Relaxed structures from a DFT study of a Ga vacancy near the interface of pseudomorphic Al0.25Ga0.75N on GaN(0001)

They can include metastable forms and reference structures, such as a clean host or a free molecule. Learned potentials proposed many of the starting structures, and made any amorphous part.

A periodic cell (Al20Ga139N160, net moment 3 μB), relaxed in r2SCAN:
319
Lattice="12.7344 0 0 0 11.0283 0 0 0 25.7721" pbc="T T T"
N 3.183 1.826 0.668
N 6.368 1.838 0.719
N 9.55 1.837 0.67
N 12.732 1.838 0.719
N 1.582 4.597 0.708
N 4.783 4.597 0.708
N 7.958 4.594 0.715
N 11.141 4.594 0.715
N 3.183 7.354 0.716
N 6.369 7.352 0.668
N 9.55 7.353 0.712
N 12.731 7.352 0.668
N 1.591 10.105 0.715
N 4.774 10.105 0.715
N 7.961 10.107 0.715
N 11.139 10.107 0.715
Ga 1.594 0.918 1.34
Ga 4.771 0.918 1.34
Ga 7.965 0.92 1.342
Ga 11.135 0.92 1.342
Ga 3.183 3.669 1.319
Ga 6.367 3.676 1.349
Ga 9.55 3.669 1.341
Ga 12.732 3.676 1.349
Ga 1.584 6.436 1.337
Ga 4.781 6.436 1.337
Ga 7.954 6.435 1.339
Ga 11.146 6.435 1.339
Ga 6.368 9.183 1.34
Ga 12.732 9.183 1.34
Ga 3.183 9.19 1.352
Ga 9.55 9.188 1.351
N 1.592 0.919 3.295
N 4.773 0.919 3.295
N 7.96 0.919 3.296
N 11.139 0.919 3.296
N 3.183 3.673 3.283
N 6.366 3.676 3.301
N 9.55 3.673 3.296
N 12.733 3.676 3.301
N 1.589 6.434 3.293
N 4.776 6.434 3.292
N 7.956 6.434 3.294
N 11.143 6.434 3.294
N 3.183 9.19 3.303
N 6.367 9.187 3.295
N 9.55 9.189 3.302
N 12.733 9.187 3.295
Ga -0.001 1.837 3.931
Ga 3.183 1.84 3.931
Ga 6.366 1.837 3.931
Ga 9.55 1.837 3.937
Ga 1.593 4.594 3.927
Ga 4.772 4.594 3.927
Ga 7.959 4.595 3.932
Ga 11.141 4.595 3.932
Ga -0.001 7.351 3.935
Ga 3.183 7.35 3.93
Ga 6.366 7.351 3.935
Ga 9.55 7.35 3.932
Ga 1.59 10.109 3.932
Ga 4.775 10.109 3.932
Ga 7.957 10.109 3.933
Ga 11.142 10.109 3.933
N -0.001 1.838 5.886
N 3.183 1.839 5.886
N 6.366 1.838 5.886
N 9.55 1.838 5.89
N 1.592 4.595 5.883
N 4.774 4.595 5.883
N 7.958 4.595 5.886
N 11.141 4.595 5.886
N -0.001 7.352 5.888
N 3.183 7.351 5.885
N 6.366 7.352 5.888
N 9.55 7.352 5.887
N 1.591 10.109 5.887
N 4.775 10.109 5.887
N 7.958 10.109 5.887
N 11.142 10.109 5.887
Ga 1.591 0.919 6.522
Ga 4.774 0.919 6.522
Ga 7.957 0.919 6.524
Ga 11.142 0.919 6.524
Ga 0 3.676 6.522
Ga 3.183 3.676 6.522
Ga 6.365 3.676 6.522
Ga 9.55 3.676 6.524
Ga 1.591 6.432 6.522
Ga 4.774 6.432 6.522
Ga 7.958 6.433 6.524
Ga 11.141 6.433 6.524
Ga -0.001 9.19 6.524
Ga 3.183 9.19 6.523
Ga 6.366 9.19 6.524
Ga 9.55 9.19 6.524
N 1.591 0.919 8.476
N 4.774 0.919 8.476
N 7.957 0.919 8.478
N 11.142 0.919 8.478
N -0.001 3.676 8.479
N 3.183 3.677 8.476
N 6.366 3.676 8.479
N 9.55 3.677 8.477
N 1.591 6.433 8.476
N 4.774 6.433 8.476
N 7.958 6.433 8.477
N 11.141 6.433 8.477
N -0.001 9.191 8.477
N 3.182 9.19 8.479
N 6.366 9.191 8.477
N 9.55 9.19 8.48
Ga -0.001 1.837 9.114
Ga 3.183 1.838 9.112
Ga 6.366 1.837 9.114
Ga 9.55 1.838 9.112
Ga 1.592 4.596 9.114
Ga 4.773 4.596 9.114
Ga 7.959 4.596 9.114
Ga 11.141 4.596 9.114
Ga -0.001 7.352 9.112
Ga 3.183 7.351 9.114
Ga 6.366 7.352 9.112
Ga 9.55 7.351 9.115
Ga 1.59 10.11 9.114
Ga 4.776 10.11 9.114
Ga 7.957 10.11 9.115
Ga 11.143 10.11 9.115
N -0.001 1.836 11.07
N 3.183 1.839 11.064
N 6.366 1.836 11.07
N 9.55 1.839 11.065
N 1.593 4.597 11.069
N 4.772 4.597 11.069
N 7.96 4.597 11.07
N 11.139 4.597 11.07
N -0.001 7.353 11.065
N 3.183 7.35 11.069
N 6.367 7.353 11.065
N 9.55 7.35 11.07
N 1.588 10.111 11.069
N 4.777 10.111 11.069
N 7.956 10.111 11.07
N 11.144 10.111 11.07
Ga 1.592 0.92 11.708
Ga 4.773 0.92 11.708
Ga 7.96 0.92 11.708
Ga 11.14 0.92 11.708
Ga 3.183 3.675 11.708
Ga 6.366 3.677 11.697
Ga 9.55 3.675 11.709
Ga 12.733 3.677 11.697
Ga 1.589 6.435 11.708
Ga 4.776 6.435 11.708
Ga 7.957 6.435 11.709
Ga 11.143 6.435 11.709
Ga -0.001 9.189 11.709
Ga 3.183 9.191 11.696
Ga 6.366 9.189 11.709
Ga 9.55 9.191 11.698
N 6.366 3.677 13.644
N 12.733 3.677 13.643
N 3.182 9.192 13.642
N 9.55 9.191 13.645
N 1.622 0.938 13.667
N 4.743 0.938 13.667
N 7.99 0.937 13.667
N 11.11 0.937 13.667
N 3.182 3.642 13.667
N 9.55 3.641 13.668
N 1.559 6.453 13.667
N 4.806 6.453 13.667
N 7.927 6.452 13.668
N 11.172 6.452 13.668
N 6.366 9.155 13.668
N 12.733 9.155 13.668
Al 3.183 1.839 14.27
Ga 6.367 1.839 14.282
Al 9.55 1.839 14.272
Ga 12.732 1.839 14.282
Ga 1.59 4.596 14.283
Ga 4.775 4.597 14.283
Ga 7.958 4.596 14.284
Ga 11.141 4.596 14.284
Ga 3.183 7.355 14.283
Al 6.367 7.354 14.272
Ga 9.55 7.353 14.286
Al 12.733 7.354 14.272
Ga 1.591 10.11 14.284
Ga 4.774 10.11 14.284
Ga 7.958 10.11 14.286
Ga 11.141 10.11 14.286
N 3.183 1.84 16.164
N 9.55 1.839 16.166
N 6.368 1.875 16.236
N 12.732 1.875 16.237
N 1.559 4.58 16.239
N 4.806 4.58 16.239
N 7.928 4.579 16.24
N 11.172 4.579 16.24
N 3.183 7.393 16.237
N 6.368 7.354 16.165
N 9.55 7.388 16.243
N 12.732 7.354 16.165
N 1.621 10.093 16.239
N 4.744 10.092 16.239
N 7.989 10.092 16.242
N 11.11 10.092 16.242
Ga 1.595 0.924 16.84
Ga 4.771 0.924 16.84
Ga 7.964 0.923 16.846
Ga 11.135 0.923 16.846
Ga 3.183 3.672 16.838
Al 6.367 3.676 16.837
Ga 9.55 3.67 16.846
Al 12.732 3.676 16.837
Ga 1.585 6.441 16.841
Ga 4.78 6.441 16.841
Ga 7.951 6.437 16.847
Ga 11.148 6.437 16.847
Ga -0.001 9.184 16.847
Al 3.182 9.194 16.842
Ga 6.366 9.184 16.847
Al 9.55 9.19 16.843
N 6.366 3.674 18.726
N 12.733 3.674 18.726
N 3.182 9.198 18.735
N 9.549 9.188 18.734
N 1.621 0.944 18.794
N 4.745 0.944 18.794
N 7.991 0.938 18.803
N 11.108 0.938 18.803
N 3.183 3.646 18.802
N 9.55 3.637 18.803
N 1.561 6.459 18.794
N 4.804 6.458 18.794
N 7.923 6.451 18.805
N 11.176 6.451 18.805
N 0 9.154 18.803
N 6.365 9.154 18.803
Ga 6.366 1.847 19.406
Al 9.55 1.837 19.406
Ga 12.733 1.847 19.407
Al 3.183 1.85 19.391
Ga 1.593 4.591 19.399
Ga 4.772 4.591 19.399
Ga 7.949 4.589 19.408
Ga 11.15 4.589 19.408
Al 0.002 7.352 19.407
Ga 3.183 7.365 19.404
Al 6.363 7.352 19.407
Ga 9.55 7.356 19.409
Ga 1.596 10.114 19.41
Ga 4.769 10.114 19.41
Ga 7.964 10.105 19.407
Ga 11.136 10.105 19.407
N 3.182 1.665 21.251
N 9.55 1.834 21.297
N 1.381 4.68 21.306
N 4.983 4.679 21.306
N 6.37 7.361 21.297
N 12.729 7.361 21.297
N 6.377 1.869 21.367
N 12.722 1.869 21.367
N 7.936 4.572 21.367
N 11.164 4.572 21.367
N 3.183 7.407 21.364
N 9.55 7.386 21.368
N 1.615 10.092 21.369
N 4.75 10.091 21.369
N 7.995 10.088 21.366
N 11.104 10.088 21.366
Ga 1.578 0.933 21.99
Ga 4.787 0.933 21.99
Ga 7.971 0.916 21.974
Ga 11.129 0.916 21.974
Al 6.39 3.652 21.99
Ga 9.55 3.662 21.975
Al 12.709 3.652 21.99
Ga 7.95 6.433 21.97
Ga 11.15 6.433 21.97
Ga 1.597 6.462 21.983
Ga 4.768 6.462 21.983
Al 3.183 9.206 21.973
Ga 6.371 9.187 21.974
Al 9.55 9.185 21.973
Ga 12.728 9.187 21.974
N 1.616 0.931 23.937
N 4.749 0.931 23.936
N 7.994 0.937 23.931
N 11.105 0.937 23.931
N 9.55 3.632 23.931
N 6.376 3.669 23.873
N 12.723 3.669 23.873
N 1.555 6.465 23.931
N 4.811 6.465 23.931
N 7.923 6.451 23.928
N 11.176 6.451 23.928
N 6.37 9.15 23.93
N 12.729 9.15 23.93
N 3.182 9.192 23.867
N 9.55 9.188 23.866
N 3.183 3.637 24.102
Al 3.183 1.81 24.531
Ga 6.369 1.839 24.542
Al 9.55 1.836 24.544
Ga 12.731 1.839 24.543
Ga 1.573 4.603 24.509
Ga 4.792 4.603 24.509
Ga 7.959 4.593 24.536
Ga 11.141 4.593 24.536
Ga 3.183 7.359 24.538
Al 6.371 7.354 24.542
Ga 9.55 7.355 24.531
Al 12.729 7.354 24.542
Ga 1.591 10.1 24.535
Ga 4.774 10.1 24.535
Ga 7.964 10.106 24.535
Ga 11.135 10.106 24.535

A periodic cell (Al20Ga139N160, charge +3), relaxed in r2SCAN:
319
Lattice="12.7344 0 0 0 11.0283 0 0 0 25.7721" pbc="T T T"
N 3.161 1.886 0.559
N 6.349 1.857 0.703
N 9.533 1.853 0.666
N 12.713 1.854 0.72
N 1.573 4.611 0.675
N 4.757 4.614 0.679
N 7.938 4.611 0.704
N 11.121 4.613 0.722
N 3.17 7.378 0.718
N 6.35 7.375 0.656
N 9.533 7.371 0.709
N 12.715 7.372 0.675
N 1.579 10.127 0.716
N 4.754 10.138 0.703
N 7.946 10.127 0.706
N 11.126 10.123 0.712
Ga 1.583 0.946 1.335
Ga 4.744 0.953 1.329
Ga 3.157 3.689 1.323
Ga 7.953 0.933 1.356
Ga 11.111 0.93 1.363
Ga 6.367 3.683 1.371
Ga 9.532 3.682 1.362
Ga 12.708 3.693 1.367
Ga 1.568 6.463 1.354
Ga 4.766 6.479 1.364
Ga 7.94 6.457 1.352
Ga 11.126 6.457 1.363
Ga 3.169 9.213 1.375
Ga 6.356 9.209 1.353
Ga 9.534 9.204 1.366
Ga 12.712 9.202 1.366
N 1.589 0.94 3.274
N 4.753 0.942 3.27
N 7.945 0.935 3.294
N 11.128 0.934 3.3
N 3.172 3.689 3.26
N 6.352 3.692 3.296
N 9.536 3.687 3.299
N 12.725 3.692 3.297
N 1.579 6.446 3.29
N 4.766 6.447 3.292
N 7.943 6.449 3.293
N 11.132 6.449 3.301
N 3.173 9.206 3.304
N 6.352 9.205 3.291
N 9.538 9.205 3.303
N 12.724 9.204 3.301
Ga 6.351 1.849 3.941
Ga 3.171 1.857 3.943
Ga 12.725 1.851 3.941
Ga 1.583 4.609 3.942
Ga 4.76 4.608 3.942
Ga 7.948 4.612 3.948
Ga 11.13 4.61 3.947
Ga 3.17 7.366 3.948
Ga 6.358 7.369 3.95
Ga 9.538 7.366 3.948
Ga 1.581 10.129 3.944
Ga 4.764 10.13 3.941
Ga 7.947 10.123 3.947
Ga 9.537 1.851 3.953
Ga 12.723 7.366 3.952
Ga 11.13 10.122 3.951
N 6.357 1.848 5.884
N 9.543 1.847 5.894
N 12.73 1.847 5.886
N 3.176 1.851 5.884
N 1.588 4.604 5.885
N 4.765 4.604 5.884
N 7.95 4.605 5.89
N 11.137 4.604 5.891
N 3.176 7.363 5.889
N 6.359 7.363 5.891
N 9.543 7.361 5.891
N 12.73 7.362 5.893
N 1.585 10.123 5.888
N 4.768 10.124 5.885
N 7.951 10.12 5.89
N 11.136 10.119 5.894
Ga 1.586 0.93 6.535
Ga 4.767 0.93 6.535
Ga 7.95 0.929 6.534
Ga 11.138 0.929 6.534
Ga 3.176 3.686 6.536
Ga 6.358 3.685 6.533
Ga 9.544 3.686 6.534
Ga 12.729 3.685 6.534
Ga 1.586 6.441 6.534
Ga 4.768 6.442 6.533
Ga 7.952 6.443 6.534
Ga 11.136 6.442 6.534
Ga 3.177 9.203 6.533
Ga 6.359 9.202 6.533
Ga 9.544 9.199 6.535
Ga 12.73 9.201 6.535
N 1.591 0.925 8.486
N 4.771 0.925 8.484
N 7.955 0.925 8.483
N 11.143 0.925 8.484
N 0 3.68 8.487
N 3.181 3.68 8.485
N 6.363 3.681 8.486
N 9.549 3.682 8.482
N 1.59 6.436 8.483
N 4.772 6.436 8.482
N 7.957 6.439 8.482
N 11.141 6.438 8.482
N 0 9.196 8.485
N 3.181 9.197 8.486
N 6.362 9.197 8.483
N 9.549 9.196 8.485
Ga 0 1.841 9.124
Ga 3.182 1.843 9.125
Ga 6.364 1.841 9.122
Ga 9.55 1.844 9.116
Ga 1.593 4.599 9.124
Ga 4.771 4.6 9.123
Ga 7.959 4.601 9.117
Ga 11.141 4.601 9.119
Ga 3.182 7.356 9.118
Ga 6.365 7.357 9.115
Ga 9.55 7.355 9.119
Ga 12.733 7.356 9.117
Ga 1.589 10.117 9.125
Ga 4.774 10.117 9.123
Ga 7.956 10.114 9.118
Ga 11.143 10.114 9.12
N 0.007 1.835 11.085
N 3.186 1.838 11.083
N 6.367 1.834 11.082
N 9.556 1.839 11.07
N 1.6 4.595 11.084
N 4.773 4.596 11.083
N 7.966 4.597 11.073
N 11.145 4.597 11.076
N 9.556 7.349 11.075
N 0.003 7.352 11.072
N 3.186 7.351 11.074
N 6.37 7.352 11.068
N 1.592 10.115 11.086
N 4.779 10.114 11.083
N 7.961 10.11 11.074
N 11.149 10.11 11.077
Ga 1.599 0.922 11.723
Ga 4.774 0.922 11.719
Ga 7.967 0.918 11.702
Ga 11.144 0.918 11.706
Ga 0.002 3.678 11.697
Ga 3.187 3.671 11.72
Ga 6.374 3.678 11.691
Ga 9.556 3.675 11.706
Ga 1.593 6.436 11.707
Ga 4.78 6.437 11.704
Ga 7.962 6.434 11.704
Ga 11.148 6.434 11.71
Ga 0.001 9.186 11.708
Ga 3.186 9.188 11.696
Ga 6.373 9.188 11.702
Ga 9.555 9.189 11.695
N 6.38 3.675 13.644
N 9.56 9.185 13.648
N 1.634 0.935 13.708
N 4.747 0.935 13.702
N 8.002 0.932 13.668
N 11.12 0.93 13.674
N 3.191 3.631 13.702
N 9.563 3.637 13.673
N 0.006 3.674 13.652
N 1.568 6.447 13.674
N 7.938 6.448 13.668
N 11.183 6.446 13.678
N 4.813 6.452 13.67
N 0.005 9.145 13.677
N 6.378 9.15 13.668
N 3.189 9.18 13.653
Al 3.192 1.835 14.303
Ga 6.388 1.839 14.26
Al 9.56 1.835 14.261
Ga 12.731 1.84 14.272
Ga 1.591 4.597 14.271
Ga 4.796 4.6 14.263
Ga 7.973 4.595 14.272
Ga 11.15 4.592 14.283
Al 0.008 7.343 14.273
Ga 3.189 7.341 14.281
Al 6.38 7.347 14.261
Ga 9.559 7.347 14.276
Ga 1.596 10.091 14.269
Ga 4.786 10.09 14.264
Ga 7.97 10.104 14.271
Ga 11.149 10.102 14.276
N 9.565 1.834 16.164
N 6.397 1.871 16.229
N 1.564 4.577 16.244
N 4.836 4.585 16.228
N 7.947 4.572 16.236
N 0.016 7.333 16.183
N 6.385 7.343 16.161
N 9.565 7.379 16.243
N 1.627 10.064 16.245
N 4.758 10.061 16.237
N 8.004 10.084 16.239
N 11.124 10.081 16.247
N 3.197 1.831 16.282
N 12.73 1.875 16.25
N 11.192 4.567 16.256
N 3.187 7.37 16.254
Ga 1.545 0.877 16.778
Ga 4.852 0.874 16.768
Ga 7.991 0.912 16.824
Ga 11.133 0.908 16.829
Al 0.015 3.676 16.849
Ga 3.208 3.746 16.785
Al 6.391 3.677 16.824
Ga 9.564 3.665 16.832
Ga 4.803 6.441 16.839
Ga 7.969 6.427 16.833
Ga 11.155 6.427 16.839
Al 3.193 9.168 16.83
Ga 6.394 9.163 16.827
Al 9.561 9.178 16.829
Ga 12.733 9.158 16.838
Ga 1.595 6.423 16.86
N 6.39 3.666 18.713
N 3.192 9.175 18.737
N 9.562 9.179 18.73
N 1.619 0.916 18.807
N 4.784 0.911 18.789
N 8.009 0.93 18.793
N 11.123 0.921 18.801
Al 3.207 1.83 18.809
N 3.224 3.649 18.788
N 9.574 3.631 18.799
N 0.043 3.67 18.774
N 7.94 6.443 18.799
N 11.19 6.442 18.808
N 4.822 6.452 18.792
N 0.016 9.123 18.813
N 6.383 9.146 18.796
N 1.583 6.392 18.862
Al 9.563 1.835 19.38
Ga 12.727 1.834 19.379
Ga 6.4 1.854 19.361
Ga 1.655 4.528 19.442
Ga 7.97 4.587 19.394
Ga 11.16 4.59 19.392
Al 0.017 7.316 19.408
Ga 3.208 7.334 19.404
Al 6.382 7.342 19.392
Ga 9.56 7.347 19.395
Ga 1.607 10.076 19.376
Ga 4.786 10.079 19.366
Ga 7.98 10.1 19.385
Ga 11.145 10.084 19.387
Ga 4.827 4.595 19.455
N 9.56 1.847 21.279
N 6.392 1.891 21.335
N 4.911 4.633 21.328
N 0.031 7.297 21.308
N 6.382 7.375 21.286
N 4.737 10.098 21.343
N 12.705 1.867 21.355
N 7.961 4.57 21.36
N 11.199 4.575 21.359
N 3.192 7.393 21.374
N 9.562 7.384 21.362
N 1.629 10.081 21.351
N 8.002 10.103 21.356
N 11.118 10.07 21.359
N 1.677 4.44 21.575
Al 6.351 3.719 21.933
Ga 4.798 6.399 21.927
Ga 5.07 0.782 22.038
Ga 8.011 0.925 21.961
Ga 11.076 0.889 21.971
Al 12.654 3.632 22.022
Ga 9.554 3.676 21.962
Ga 7.955 6.431 21.951
Ga 11.141 6.428 21.979
Ga 1.632 6.462 22.029
Ga 12.705 9.123 21.971
Al 3.191 9.185 21.979
Ga 6.409 9.158 21.959
Al 9.548 9.177 21.965
Ga 1.296 0.756 22.064
N 2.555 3.512 22.202
N 2.725 3.561 23.471
N 6.36 3.684 23.845
N 1.57 0.914 23.915
N 11.08 0.943 23.919
N 4.718 0.974 23.879
N 7.971 0.96 23.913
N 9.53 3.64 23.918
N 12.649 3.677 23.886
N 4.802 6.505 23.909
N 7.907 6.47 23.916
N 11.158 6.464 23.931
N 3.171 9.207 23.862
N 6.353 9.193 23.911
N 9.533 9.204 23.856
N 12.711 9.162 23.919
N 1.534 6.512 23.953
Al 3.131 1.8 24.45
Ga 7.98 4.62 24.535
Ga 1.432 4.688 24.538
Al 6.38 7.408 24.539
Ga 9.533 7.376 24.54
Ga 7.959 10.129 24.54
Ga 11.112 10.114 24.547
Ga 6.375 1.875 24.555
Al 9.528 1.851 24.553
Ga 12.667 1.857 24.578
Ga 11.083 4.619 24.563
Ga 5.026 4.773 24.591
Ga 3.176 7.381 24.562
Al 12.691 7.383 24.566
Ga 1.572 10.069 24.567
Ga 4.752 10.1 24.553

A periodic cell (Al20Ga139N160, charge +4, net moment 1 μB), relaxed in r2SCAN:
319
Lattice="12.7344 0 0 0 11.0283 0 0 0 25.7721" pbc="T T T"
N 3.163 1.886 0.559
N 6.35 1.856 0.708
N 9.533 1.853 0.665
N 12.714 1.854 0.718
N 1.575 4.611 0.674
N 4.762 4.616 0.693
N 7.938 4.61 0.706
N 11.122 4.612 0.72
N 3.171 7.377 0.723
N 6.35 7.374 0.659
N 9.533 7.37 0.71
N 12.716 7.372 0.675
N 1.58 10.127 0.715
N 4.755 10.136 0.705
N 7.946 10.125 0.706
N 11.126 10.123 0.711
Ga 1.582 0.946 1.341
Ga 4.745 0.951 1.339
Ga 3.156 3.687 1.332
Ga 7.956 0.931 1.364
Ga 11.112 0.93 1.368
Ga 6.372 3.68 1.387
Ga 9.535 3.68 1.369
Ga 12.708 3.692 1.372
Ga 1.567 6.463 1.363
Ga 4.766 6.484 1.38
Ga 7.942 6.457 1.362
Ga 11.127 6.456 1.368
Ga 3.168 9.215 1.384
Ga 6.358 9.21 1.363
Ga 9.536 9.203 1.372
Ga 12.712 9.203 1.371
N 1.59 0.94 3.276
N 4.753 0.941 3.274
N 7.946 0.934 3.297
N 11.129 0.934 3.3
N 3.173 3.689 3.263
N 6.353 3.691 3.303
N 9.537 3.687 3.301
N 12.726 3.692 3.298
N 1.58 6.445 3.293
N 4.766 6.447 3.3
N 7.943 6.448 3.297
N 11.132 6.449 3.302
N 3.173 9.206 3.308
N 6.353 9.204 3.295
N 9.539 9.204 3.304
N 12.725 9.204 3.303
Ga 6.353 1.847 3.95
Ga 3.172 1.856 3.95
Ga 12.725 1.85 3.946
Ga 1.583 4.608 3.948
Ga 4.764 10.129 3.949
Ga 9.539 1.851 3.959
Ga 4.76 4.607 3.951
Ga 7.95 4.612 3.957
Ga 11.131 4.61 3.953
Ga 3.17 7.366 3.957
Ga 6.359 7.369 3.959
Ga 9.54 7.366 3.954
Ga 12.723 7.366 3.957
Ga 1.58 10.129 3.95
Ga 7.948 10.123 3.954
Ga 11.131 10.122 3.956
N 6.357 1.847 5.889
N 9.544 1.847 5.897
N 12.731 1.847 5.888
N 3.177 1.851 5.888
N 1.589 4.603 5.888
N 4.766 4.603 5.889
N 7.95 4.604 5.895
N 11.138 4.603 5.893
N 3.177 7.363 5.895
N 6.359 7.363 5.896
N 9.544 7.361 5.894
N 12.73 7.362 5.896
N 1.586 10.123 5.891
N 4.768 10.123 5.89
N 7.951 10.119 5.894
N 11.137 10.118 5.896
Ga 1.586 0.93 6.54
Ga 4.767 0.93 6.54
Ga 7.951 0.928 6.538
Ga 11.138 0.928 6.538
Ga 3.177 3.685 6.542
Ga 6.359 3.684 6.539
Ga 9.545 3.685 6.538
Ga 12.73 3.684 6.538
Ga 1.586 6.44 6.539
Ga 4.768 6.441 6.538
Ga 7.953 6.443 6.539
Ga 11.136 6.442 6.537
Ga 3.177 9.203 6.539
Ga 6.359 9.202 6.538
Ga 9.544 9.199 6.538
Ga 12.73 9.201 6.538
N 1.592 0.925 8.489
N 4.771 0.925 8.489
N 7.955 0.925 8.487
N 11.143 0.925 8.487
N 0.001 3.68 8.49
N 3.181 3.679 8.49
N 6.363 3.68 8.491
N 9.549 3.682 8.485
N 1.59 6.435 8.487
N 4.772 6.435 8.487
N 7.957 6.438 8.486
N 11.141 6.438 8.485
N 0.001 9.196 8.488
N 3.181 9.197 8.491
N 6.362 9.197 8.487
N 9.549 9.195 8.488
Ga 0.001 1.84 9.126
Ga 3.181 1.842 9.128
Ga 6.364 1.84 9.125
Ga 9.55 1.843 9.116
Ga 1.593 4.599 9.127
Ga 4.771 4.599 9.126
Ga 7.959 4.6 9.119
Ga 11.141 4.601 9.119
Ga 3.182 7.355 9.119
Ga 6.365 7.356 9.117
Ga 9.55 7.355 9.12
Ga 12.733 7.356 9.118
Ga 1.589 10.116 9.127
Ga 4.774 10.116 9.126
Ga 7.957 10.114 9.118
Ga 11.143 10.114 9.12
N 0.007 1.833 11.088
N 3.185 1.838 11.089
N 6.366 1.833 11.087
N 9.555 1.838 11.071
N 1.601 4.594 11.089
N 4.772 4.594 11.089
N 7.966 4.596 11.076
N 11.145 4.597 11.077
N 3.185 7.35 11.077
N 9.556 7.349 11.077
N 0.003 7.351 11.073
N 6.37 7.352 11.071
N 1.592 10.115 11.09
N 4.779 10.114 11.088
N 7.961 10.109 11.075
N 11.148 10.109 11.078
Ga 1.599 0.921 11.723
Ga 4.773 0.921 11.72
Ga 7.967 0.917 11.699
Ga 11.143 0.917 11.703
Ga 0.001 3.677 11.694
Ga 3.186 3.67 11.722
Ga 6.374 3.677 11.69
Ga 9.556 3.674 11.703
Ga 1.592 6.435 11.703
Ga 4.78 6.437 11.702
Ga 7.963 6.434 11.701
Ga 11.148 6.433 11.707
Ga 0 9.185 11.705
Ga 3.186 9.187 11.693
Ga 6.373 9.187 11.7
Ga 9.555 9.188 11.692
N 6.38 3.674 13.647
N 9.559 9.184 13.648
N 1.635 0.935 13.716
N 4.744 0.934 13.711
N 8.002 0.93 13.668
N 11.119 0.929 13.674
N 3.191 3.628 13.714
N 9.562 3.636 13.673
N 0.004 3.673 13.652
N 1.567 6.447 13.675
N 7.938 6.447 13.669
N 11.182 6.445 13.678
N 4.812 6.452 13.674
N 0.004 9.144 13.677
N 6.378 9.149 13.669
N 3.188 9.179 13.653
Al 3.191 1.832 14.307
Ga 6.391 1.837 14.252
Al 9.56 1.834 14.255
Ga 12.727 1.84 14.264
Ga 1.587 4.598 14.263
Ga 4.797 4.6 14.255
Ga 7.976 4.595 14.264
Ga 11.149 4.592 14.276
Al 0.006 7.343 14.267
Ga 3.187 7.341 14.273
Al 6.381 7.347 14.254
Ga 9.56 7.347 14.269
Ga 1.594 10.088 14.262
Ga 4.785 10.087 14.257
Ga 7.97 10.103 14.265
Ga 11.148 10.101 14.27
N 9.564 1.833 16.162
N 6.401 1.87 16.227
N 12.724 1.876 16.246
N 1.559 4.579 16.244
N 4.838 4.587 16.233
N 7.95 4.572 16.235
N 0.013 7.333 16.181
N 6.387 7.343 16.16
N 9.565 7.379 16.241
N 1.624 10.059 16.242
N 4.758 10.056 16.235
N 8.004 10.084 16.238
N 11.123 10.08 16.244
N 3.195 1.829 16.32
N 11.191 4.568 16.254
N 3.185 7.37 16.253
Ga 1.525 0.866 16.768
Ga 4.865 0.864 16.757
Ga 7.994 0.909 16.816
Ga 11.13 0.907 16.823
Al 0.009 3.675 16.84
Al 6.398 3.673 16.806
Ga 9.566 3.663 16.821
Ga 3.202 3.755 16.761
Ga 1.59 6.427 16.849
Ga 4.803 6.449 16.816
Ga 7.973 6.427 16.821
Ga 11.153 6.426 16.831
Al 3.191 9.169 16.823
Ga 6.396 9.164 16.819
Al 9.561 9.177 16.822
Ga 12.729 9.157 16.831
Al 3.203 1.82 18.73
N 6.394 3.664 18.71
N 3.19 9.174 18.734
N 9.56 9.178 18.727
N 1.612 0.913 18.797
N 4.785 0.908 18.782
N 8.007 0.929 18.791
N 11.12 0.921 18.799
N 3.221 3.648 18.791
N 9.573 3.629 18.796
N 0.04 3.667 18.769
N 7.94 6.443 18.795
N 11.188 6.441 18.804
N 4.821 6.454 18.788
N 0.013 9.123 18.81
N 6.381 9.144 18.794
N 1.58 6.395 18.858
Ga 4.819 4.592 19.339
Ga 6.397 1.843 19.351
Al 9.563 1.832 19.374
Ga 12.726 1.83 19.371
Ga 1.641 4.533 19.42
Ga 7.98 4.589 19.375
Ga 11.158 4.59 19.383
Al 0.012 7.319 19.401
Ga 3.198 7.339 19.391
Al 6.387 7.344 19.376
Ga 9.562 7.349 19.387
Ga 1.602 10.079 19.368
Ga 4.784 10.079 19.358
Ga 7.98 10.098 19.375
Ga 11.143 10.085 19.381
N 9.553 1.845 21.276
N 6.381 1.884 21.333
N 7.952 4.576 21.349
N 5.032 4.711 21.267
N 0.025 7.3 21.302
N 6.382 7.358 21.279
N 1.623 10.08 21.346
N 4.737 10.087 21.339
N 7.998 10.094 21.35
N 12.704 1.869 21.35
N 11.193 4.577 21.353
N 3.184 7.394 21.37
N 9.56 7.383 21.357
N 11.114 10.071 21.354
N 1.685 4.449 21.562
Ga 5.067 0.764 22.042
Ga 8.015 0.911 21.962
Ga 11.074 0.889 21.969
Al 12.645 3.631 22.017
Al 6.426 3.667 21.965
Ga 9.56 3.671 21.961
Ga 7.968 6.434 21.959
Ga 11.139 6.43 21.979
Ga 1.613 6.476 22.035
Ga 4.788 6.49 21.964
Ga 12.698 9.126 21.97
Al 3.181 9.195 21.979
Ga 6.41 9.159 21.959
Al 9.549 9.176 21.964
Ga 1.286 0.751 22.061
N 2.553 3.533 22.186
N 2.734 3.573 23.447
N 6.356 3.68 23.847
N 1.574 0.92 23.909
N 11.08 0.944 23.915
N 4.721 0.969 23.878
N 7.97 0.959 23.91
N 9.529 3.64 23.912
N 12.654 3.677 23.878
N 4.801 6.503 23.913
N 7.907 6.468 23.916
N 11.158 6.464 23.927
N 3.17 9.205 23.86
N 6.352 9.188 23.907
N 9.533 9.204 23.853
N 12.711 9.164 23.916
N 1.533 6.513 23.953
Al 3.136 1.789 24.457
Ga 7.99 4.623 24.549
Ga 1.426 4.691 24.545
Ga 9.537 7.379 24.546
Ga 7.961 10.127 24.546
Al 9.53 1.849 24.555
Ga 6.376 1.863 24.569
Ga 12.667 1.857 24.58
Ga 11.086 4.62 24.566
Ga 5.046 4.78 24.624
Ga 3.167 7.386 24.577
Al 6.388 7.412 24.552
Al 12.688 7.386 24.571
Ga 1.571 10.071 24.571
Ga 4.751 10.094 24.561
Ga 11.111 10.115 24.55
